cubic Sr3Ni4Zn4 in No. 217 by LDA -> spin-fluctuation repulsion parameter μₛ 0.21
monoclinic Y2Ir2Ge in No. 15 by LDA -> spin-fluctuation repulsion parameter μₛ 0.12